DFT results

With r2SCAN meta-GGA, we obtain for HfNiGe (Pnma) a shear elastic modulus of 95 GPa and an E of 240 GPa.
Calculations on HfBe2 (P6/mmm) with DFT (PBEsol) yield a shear elastic modulus of 108 GPa and an E of 254 GPa.
Calculations on magnesiochromite (magnesium chromite) with r²SCAN+U+rVV10 yield a shear elastic modulus of 75 GPa and an E of 200 GPa.
With r²SCAN+rVV10, we obtain for Tl2BeGeTe4 (I-42m) a shear elastic modulus of 17 GPa and an E of 42 GPa.
With DFT (PBEsol), we obtain for Co5SiB2 (I4/mcm) a shear elastic modulus of 91 GPa and an E of 240 GPa.
With r2SCAN meta-GGA, we obtain for Ti3Mn (Immm) a shear elastic modulus of 74 GPa and an E of 190 GPa.
With r²SCAN+rVV10, we obtain for Li4TaO5 (C2/m) a shear elastic modulus of 65 GPa and an E of 157 GPa.
Calculations on SrIrAs2 (Cmcm) with r2SCAN meta-GGA yield a shear elastic modulus of 34 GPa and an E of 91 GPa.